First-principles data

tetragonal GaHg2AgS4 [I-42m] by r2SCAN => C11 77.9 GPa, C12 57.1 GPa, C13 56.2 GPa, C33 72.5 GPa, C44 22.8 GPa, C66 26.5 GPa
tetragonal BaSi2P2 [P4_2mc] by r2SCAN => C11 128 GPa, C12 20.9 GPa, C13 36.6 GPa, C33 116 GPa, C44 42.8 GPa, C66 30.9 GPa
orthorhombic Al2InN3 [Cmc2_1] by r2SCAN => C11 343 GPa, C12 128 GPa, C13 102 GPa, C22 335 GPa, C23 103 GPa, C33 334 GPa
orthorhombic GaLaBaO4 [P2_12_12_1] by r2SCAN => C11 196 GPa, C12 54.7 GPa, C13 75.7 GPa, C22 156 GPa, C23 82.5 GPa, C33 197 GPa
monoclinic In2ZnCu2S5 [Cm] by r2SCAN => C11 123 GPa, C12 40.2 GPa, C13 58.2 GPa, C22 124 GPa, C23 60.5 GPa, C33 102 GPa
Ag3PO4 [R3c] by r2SCAN => C11 105 GPa, C12 82.1 GPa, C13 72.0 GPa, C33 89.1 GPa, C44 15.6 GPa, C14 5.3 GPa
trigonal MoTiTe3F [P3m1] by r²SCAN+rVV10 and HSE06 => C11 128 GPa, C12 36.8 GPa, C13 15.3 GPa, C33 42.5 GPa, C44 15.5 GPa, C14 3.3 GPa
orthorhombic potassium vanadyl phosphate [P2_12_12_1] by r²SCAN+U and HSE06 => C44 25.4 GPa, C55 23.0 GPa, C66 24.0 GPa
monoclinic V2La5O12 [C2] by PBEsol+U => C44 40.4 GPa, C55 58.8 GPa, C66 56.9 GPa, C15 12.6 GPa, C25 5.3 GPa, C35 6.1 GPa
tetragonal AlGaCoO4 [P4_1] by r²SCAN+U and HSE06 => C11 371 GPa, C12 117 GPa, C13 166 GPa, C33 296 GPa, C44 128 GPa, C66 76.9 GPa
tetragonal AlInMnTe4 [I-4] by r²SCAN+rVV10 and PBEsol+U => C16 -0.1 GPa
MgFeCr4O8 [Cm] by r²SCAN+U and HSE06 => C11 293 GPa, C12 139 GPa, C13 130 GPa, C22 310 GPa, C23 129 GPa, C33 319 GPa
HgCdS2 [Pna21] by r²SCAN+rVV10 and r²SCAN => C44 12.4 GPa, C55 12.2 GPa, C66 13.6 GPa
monoclinic CrSO4·3H2O [Cc] by r²SCAN+U and HSE06 => C46 2.1 GPa
defect chalcopyrite cadmium indium telluride by r²SCAN+rVV10 and r²SCAN => C16 0.2 GPa
orthorhombic MgCu2SiSe2S2 [Fmm2] by r2SCAN => C44 38.0 GPa, C55 40.6 GPa, C66 18.3 GPa
orthorhombic Al2Sr2O5 [Ima2] by r2SCAN => C44 57.7 GPa, C55 89.0 GPa, C66 66.4 GPa
Se [C2221] by r²SCAN+rVV10 and r²SCAN => C11 40.2 GPa, C12 2.8 GPa, C13 -0.3 GPa, C22 18.8 GPa, C23 17.9 GPa, C33 25.8 GPa
monoclinic Pt2CuCa7O12 [C2] by r²SCAN and HSE06 => C46 10.5 GPa
orthorhombic InZnON [Pca2_1] by r2SCAN => C44 42.1 GPa, C55 46.3 GPa, C66 47.4 GPa
rhombohedral ordered Ga0.5Al0.5P [R3m] by r2SCAN => C11 172 GPa, C12 53.3 GPa, C13 42.7 GPa, C33 182 GPa, C44 47.9 GPa, C14 -14.8 GPa
Ag2SnSiS4 [Pmn21] by r2SCAN => C44 4.6 GPa, C55 15.8 GPa, C66 10.8 GPa
monoclinic BeZnS2 [Cm] by r2SCAN => C11 172 GPa, C12 38.1 GPa, C13 52.4 GPa, C22 158 GPa, C23 59.9 GPa, C33 156 GPa
rhombohedral WNi2ZnO6 [R3] by r²SCAN+U and HSE06 => C15 5.4 GPa
C12H16AgBF4N4O2 [P-4] by r²SCAN+rVV10 and r²SCAN => C16 1.1 GPa
rhombohedral LaCaPS [R3m] by r²SCAN+rVV10 and r²SCAN => C11 123 GPa, C12 36.4 GPa, C13 41.9 GPa, C33 103 GPa, C44 47.6 GPa, C14 9.8 GPa
tetragonal TaNiBiO6 [P4_2nm] by r²SCAN+U and HSE06 => C11 220 GPa, C12 149 GPa, C13 129 GPa, C33 361 GPa, C44 73.7 GPa, C66 170 GPa
orthorhombic K3B3O4(OH)4·2H2O [Cmc2_1] by r2SCAN => C11 73.0 GPa, C12 29.9 GPa, C13 28.0 GPa, C22 65.2 GPa, C23 18.5 GPa, C33 53.9 GPa
monoclinic C12H14CuN4O5 [C2] by r²SCAN+rVV10 and HSE06 => C11 52.4 GPa, C12 28.8 GPa, C13 24.4 GPa, C22 28.8 GPa, C23 24.1 GPa, C33 59.9 GPa
In4AsP3 [P-43m] by r²SCAN+rVV10 and r²SCAN => C11 95.8 GPa, C12 54.2 GPa, C44 43.6 GPa
CdAlSbTe [R3m] by r²SCAN+rVV10 and r²SCAN => C11 81.8 GPa, C12 33.2 GPa, C13 30.4 GPa, C33 94.6 GPa, C44 18.9 GPa, C14 -6.8 GPa
orthorhombic Sr2GeSe4 [Ama2] by r²SCAN+rVV10 and r²SCAN => C11 54.8 GPa, C12 18.1 GPa, C13 30.9 GPa, C22 49.5 GPa, C23 19.0 GPa, C33 72.7 GPa